Computed values

InGaZnO4 with an amorphous structure, O atom (bonded to 2 Ga and 1 Zn; 3.29 Å from the defect) at an O vacancy (charge 0; the missing O was bonded to 2 Ga and 1 Zn; nearest metals Ga at 2.3 Å, Zn at 2.7 Å, Ga at 3.1 Å, Ga at 3.2 Å and Zn at 3.5 Å); r2SCAN (remark: such values missed their lab check; a learned potential made the glass; includes a lasting rearrangement of the glass); ¹⁷O NMR quadrupolar coupling parameter C_Q: 5.86 MHz; EFG tensor asymmetry: 0.35